Computed values

We ran HSE on ordered Rb2Se0.5Te0.5 (space group R-3m, #166) and found that its calculated band gap is 2.55 eV.
We ran HISS on ZnPbSe2 (space group P4/mmm, #123) and found that its calculated band gap is 0.00 eV.
When the (110) face of Zr4NbZn5 (space group P4/mmm, #123) (7.1 Å thin film) is calculated with r²SCAN, the calculated band gap is 0.00 eV.
We ran HSE on YAuIn (space group P-62m, #189) and found that its calculated band gap is 0.00 eV.
We ran HSE on ordered Ge0.5Sn0.5Se0.125S0.375Te0.5 (space group Pm, #6) and found that its calculated band gap is 0.35 eV.
When Sr3Zn6Al3Si2Ge (space group C2, #5) is calculated with vdW-DF2, the calculated band gap is 0.00 eV.
When the (100) face of PuRu2Si2 (space group I4/mmm, #139) (8.2 Å thin film) is calculated with GGA-PBEsol, the calculated band gap is 0.00 eV.
We ran HSE12s on CuGaSTe (space group Cc, #9) and found that its calculated band gap is 1.86 eV.
When the (110) face of Mg5Pd4Sn (space group P4/mmm, #123) (8.8 Å thin film) is calculated with BEEF-vdW, the calculated band gap is 0.00 eV.
We ran r²SCAN on SnSi3C (space group R3m, #160) and found that its calculated band gap is 0.00 eV.
We ran vdW-DF3-opt1 on the (100) face of SrMgZnGa2 (space group I-4m2, #119) (6.5 Å thin film) and found that its calculated band gap is 0.00 eV.
When AuAg4 (space group R-3m) is calculated with GGA-PBEsol, the calculated band gap is 0.00 eV.